First-principles data

r2SCAN predicts that Na₃ScP₂O₈ [#12] has an average distance from the Sc site to its 6 nearest neighbors of 2.109 angstrom.
PET-OMAD-S (machine-learned potential) predicts that CdZnSe₂ [#8] (remark: without LO-TO splitting) has an ω_max(Γ) of 214 cm-1.
r2SCAN gives Cd4HgS3Te2 [R3m] a volume of 29.2 A^3/atom.
HISS gives MgIn₃Ga₂O₈ [#44] a DOS within ~0.4 eV of EF of 0.090 states/eV per atom and an energy of mixing ΔE_mix (reference states: MgGa₅O₈ and MgIn₅O₈, both in space group F4̄3m) of 14.75 meV/atom.
r2SCAN gives Ba₃Be₂As₄ [#12] a volume of 26.5 A^3/atom.
HSE06 gives Sr₂Mn₂OTe₂F₂ [#139] a net magnetic moment μ of 0.00 Bohr magnetons per atom.
PBEsol predicts that In4AlN5 [R3m] (-4.5% uniaxial strain along [1-100]) has a lowest optical phonon frequency at Γ (imaginary shown as negative) of 48.91 cm-1.
PET-OMat-S (machine-learned potential) predicts that Sr₄PbTe₅ [#139] has a Hill-averaged shear modulus GH of 19.78 GPa, a Hill-averaged Young's modulus of 49.62 GPa, an elastic tensor component C11 of 58.66 GPa, an elastic tensor component C12 of 30.83 GPa, an elastic tensor component C13 of 11.36 GPa and an elastic tensor component C33 of 78.71 GPa.